Formula & Case & Method & Remark & Ta 4f7/2 core-level binding energy relative to E_F (calibrated against one experimental peak) [eV] & Ta 4f7/2 binding energy shift relative to the substrate peak [eV] \\
\hline
bare Ta(110) & surface Ta atom (bonded to 10 Ta, and to Cl of the adsorbate; level with the adsorbate-free surface's top heavy atom; one of 4 alike) beside the adsorbed product of the step BCl3 → BCl2* + Cl*, coverage 0.81 per nm² & PBEsol ΔSCF on r²SCAN+rVV10 geometries & its lab check passed, but had no case like this; the product may have lower forms & 22.00 & 0.43 \\